[SCAN+rVV10] orthorhombic In2SrBaN2 [#74]: V/N = 22.0 Å³/atom